DFT-r2SCAN predicts that SmRhO3 (space group Pnma) has a cv at 298 K of 0.324 J/g·K.
r²SCAN+U and HSE06 predicts that rhombohedral Mo1 O6 Ti1 V2 (space group R3, no. 146) has an ε(0) of 21.
DFT-r2SCAN gives rhombohedral As1 Cs1 F6 (space group R3̄, no. 148) an ε∞ of 2.00, a lattice contribution to the static dielectric constant of 2.53, an optical refractive index of 1.41, an optical anisotropy Δn of 0.012, an optical reflectivity at photon energies below Eg of 0.029 and a high-frequency polarizability α∞ of 8.10 Å³ per formula unit.
DFT-r2SCAN predicts that tetragonal Ca1 Mg1 Sn1 (space group P4/nmm, no. 129) has a square root of the per-axis mean-square displacement (MSD) of Ca at 298 K of 0.113 Å, a square root of the per-axis mean-square displacement (MSD) of Mg at 298 K of 0.105 Å and a square root of the per-axis mean-square displacement (MSD) of Sn at 298 K of 0.095 Å.
DFT-r2SCAN gives orthorhombic Ca1 S4 Sc2 (space group Cmcm, no. 63) (remark: without LO-TO splitting) an ω_max(Γ) of 376 cm⁻¹.
DFT-r2SCAN predicts that monoclinic Bi1 Ca2 O6 Sc1 (space group P2₁/c, no. 14) has an E_hull of 0.0 meV atom⁻¹, a cohesive energy Ec of 5.44 eV atom⁻¹, a mass density of 5.56 g/cm³ and a heat of formation with spin-orbit effects included of -2.637 eV atom⁻¹.
r²SCAN + SOC gives electrons in Lu2Ta2O7 (space group Fd-3m) (remark: The undoped crystal's own electrons and holes change the coefficient by 10 μV/K or more up to 10²¹ per cm³ at 300 K, up to 10²¹ at 600 K and up to 10²¹ at 900 K, and the second set's often at heavier doping and lower temperature too. Those values, of which some even have their sign reversed, hang on the overlap, and on giving electrons and holes the same relaxation time. r2SCAN can close a real gap. HSE06 gives these bands no gap) a thermopower at 300 K for a doping level of 1e+18 cm⁻³ of 23 μV K⁻¹, a thermopower at 300 K for a doping level of 1e+19 cm⁻³ of 23 μV K⁻¹, a thermopower at 300 K for a doping level of 1e+20 cm⁻³ of 20 μV K⁻¹ and a thermopower at 300 K for a doping level of 1e+21 cm⁻³ of -40 μV K⁻¹.
r²SCAN + SOC gives electrons in antifluorite Na2S (space group Fm-3m) a (PF/τ)_max (300 K) of 2.3 ×10¹⁰ W/(m K² s), a (PF/τ)_max (600 K) of 6.3 ×10¹⁰ W/(m K² s) and a (PF/τ)_max (900 K) of 11 ×10¹⁰ W/(m K² s).